| crystal | symmetry | theory | result |
|---|---|---|---|
| Sr2InTaO6 | Fm-3m | DFT (r2SCAN) | G-modulus 86.6 GPa; modulus of elasticity in tension 221 GPa; Poisson's ratio 0.28; density 6.90 g/cc; bulk modulus B 166 GPa; elastic anisotropy (universal index) 0.16 |
| Sc2Mg3Zr | P4/mmm | DFT (r2SCAN) | magnitude of e²qQ/h at the Zr site 8.25 MHz; Zr NQR frequency ν_NQR (highest line) 2.47 MHz |
| TlBaPb2Cl8 | Pmmm | r2SCAN+rVV10 | shortest Tl–Cl bond length 2.95 Å; shortest Pb–Cl bond length 2.97 Å; shortest Ba–Cl bond length 3.11 Å |
| Ti2NiRuSb2 | I-42d | DFT (r2SCAN) | shortest Ni–Sb bond length 2.56 Å; shortest Ti–Ru bond length 2.59 Å |
| skutterudite NdOs4Sb12 | - | DFT (r2SCAN) | principal component of the electric field gradient at the neodymium site 0.00 ×10²¹ V/m²; principal component of the electric field gradient at the antimony site -21.7 ×10²¹ V/m²; asymmetry parameter of the electric field gradient at Sb 0.47; magnitude of e²qQ/h at the Sb site 285 MHz; Sb NQR frequency ν_NQR (highest line) 82.3 MHz |
| Hf4Ir3Cu | I4/mmm | DFT (r2SCAN) | 450 nm reflectance 37 %; 550 nm reflectance 49 %; 633 nm reflectance 54 %; 650 nm reflectance 55 % |
| SnNbS2 | P-6m2 | DFT (r2SCAN) | absorption cross section per unit volume of a small sphere in water from 400 to 700 nm 12 μm²/μm³; absorption cross section per unit volume of a small sphere in water from 700 to 1350 nm 5.3 μm²/μm³ |
| C-type RhP3O9 | - | DFT (r2SCAN) | energy above the convex hull 8 meV per atom; E_coh per atom 5.17 eV per atom; density 3.64 g/cc |